Computed values

bare (111)-oriented copper surface, surface Cu atom (bonded to H and 9 Cu; level with the adsorbate-free surface's top heavy atom; one of 3 alike) beside adsorbed atomic H, coverage 1.14 × 10¹⁴ cm⁻² by r²SCAN ΔSCF on r²SCAN+rVV10 geometries -> core-level Cu 2p3/2 binding energy (from the Fermi level, calibrated to one measured line) 932.69 eV, core-level Cu 2p3/2 binding-energy shift (relative to the substrate's own line) -0.11 eV, initial-state part of the Cu 2p3/2 shift (relative to the substrate's own line) -0.14 eV, final-state (screening) part of the Cu 2p3/2 shift (relative to the substrate's own line) 0.03 eV